First-principles data

We ran r2SCAN on NiTaTe2 (Pmna) and found that its net magnetization is 0.00 μ_B/atom.